Compound, Case, Functional, Remark, Result
orthorhombic Pca2_1 HfO2 with Gd and Sc on 3.12% and 3.12% of the cation sites and compensating V_O on 1.56% of the O sites, "stress-free, one quasi-random Hf30GdScO63 cell, uniform polarization reversal with oxygen crossing the cation planes, through Pbcm", LDA, not checked against measurements, switching barrier E_b 161.9 meV per formula unit; energy difference between the reversed and initial states at fixed dopant positions 3.3 meV per formula unit; half the switched polarization along c 66.8 μC cm⁻²
polar Pca2₁ Hf0.5Zr0.5O2 containing La on 6.25% of cation sites together with compensating O-site vacancies on 1.56% of O sites, "(001) film at 0% biaxial strain, one quasi-random Hf15Zr15La2O63 cell, uniform polarization reversal with the polar and spacer layers swapping roles", r2SCAN+rVV10, not checked against measurements; the band's highest image may be no saddle, switching barrier E_b 54.7 meV per formula unit
"polar o-phase ZrO2 with Ge replacing 6.25% of the cations plane by plane, in adjacent cation planes normal to its b axis", "stress-free, Zr30Ge2O64 cell, uniform polarization reversal through the tetragonal structure", r2SCAN, not checked against measurements, switching barrier E_b 1.1 meV per formula unit; energy difference between the reversed and initial states at fixed dopant positions 0.4 meV per formula unit; half the switched polarization along c 39.3 μC cm⁻²
"wz-AlN:Zn,Zr with 8.33% Zn and 8.33% Zr as percentages of all cation sites", "stress-free, one quasi-random Al40Zn4Zr4N48 cell, uniform polarization reversal through the layered hexagonal structure", HSE06 on r2SCAN+rVV10 geometries, not checked against measurements, switching barrier E_b 185.4 meV per formula unit
wurtzite AlN, "(0001) film at -1% biaxial strain, uniform polarization reversal through the layered hexagonal structure", HSE06 on r2SCAN+rVV10 geometries, not checked against measurements, switching barrier E_b 514.1 meV per formula unit
"Sr-doped polar orthorhombic HfO2 (Pca2₁) with Sr on 6.25% of cation sites, compensating vacancies on 3.12% of O sites, and the dopants filling adjacent cation planes normal to b in turn", "stress-free, Hf30Sr2O62 cell, uniform polarization reversal with oxygen crossing the cation planes, through Pbcm", PBEsol, not checked against measurements, switching barrier E_b 199.7 meV per formula unit; energy difference between the reversed and initial states at fixed dopant positions -0.1 meV per formula unit; half the switched polarization along c 64.7 μC cm⁻²
polar Pca2₁ HfO2 containing Mg on 3.12% of cation sites together with compensating O-site vacancies on 1.56% of O sites, "(111) film at +2% biaxial strain, one quasi-random Hf31MgO63 cell, uniform polarization reversal through the tetragonal structure", r2SCAN+rVV10, not checked against measurements; the tetragonal structure is distorted, switching barrier E_b 50.6 meV per formula unit; energy difference between the reversed and initial states at fixed dopant positions 6.8 meV per formula unit; half the switched polarization along c 45.1 μC cm⁻²; out-of-plane spontaneous polarization 25.7 μC cm⁻²
polar o-HfO2 with 6.25% of the cations replaced by Ce, "(111) film at -3% biaxial strain, one quasi-random Hf30Ce2O64 cell, uniform polarization reversal with oxygen crossing the cation planes, through Pbcm", LDA, not checked against measurements, switching barrier E_b 129.0 meV per formula unit; energy difference between the reversed and initial states at fixed dopant positions 9.3 meV per formula unit; half the switched polarization along c 66.9 μC cm⁻²
polar orthorhombic (Pca21) HfO2 with Ga on 12.5% of the cation sites and Ta on 12.5% of the cation sites, "stress-free, one quasi-random Hf24Ga4Ta4O64 cell, uniform polarization reversal with oxygen crossing the cation planes, through Pbcm", r2SCAN+rVV10, not checked against measurements, switching barrier E_b 147.2 meV per formula unit; energy difference between the reversed and initial states at fixed dopant positions 1.9 meV per formula unit; half the switched polarization along c 78.8 μC cm⁻²
polar orthorhombic (Pca21) ZrO2 with Ca on 3.12% of the cation sites and compensating vacancies on 1.56% of the O sites, "(001) film at -2% biaxial strain, one quasi-random Zr31CaO63 cell, lowest unconstrained path found for polarization reversal in 32 formula units", r2SCAN, not checked against measurements, switching barrier E_b 27.0 meV per formula unit
"wz-AlN:Zn,Zr with 4.17% Zn and 4.17% Zr as percentages of all cation sites", "stress-free, one quasi-random Al44Zn2Zr2N48 cell, lowest unconstrained path found for polarization reversal in 48 formula units", LDA, not checked against measurements, switching barrier E_b 85.9 meV per formula unit
wurtzite GaN doped with 16.7% Y on the cation sites, "(0001) film at -1% biaxial strain, one quasi-random Ga40Y8N48 cell, uniform polarization reversal through the layered hexagonal structure", HSE06 on r2SCAN+rVV10 geometries, not checked against measurements, switching barrier E_b 486.0 meV per formula unit